Zn4Hg5S3Te6 in No. 1; PET-OMat-S (machine-learned potential); bulk modulus B0 41 GPa
TiVMnFe in No. 99; PET-OMat-S (machine-learned potential); bulk modulus B0 199 GPa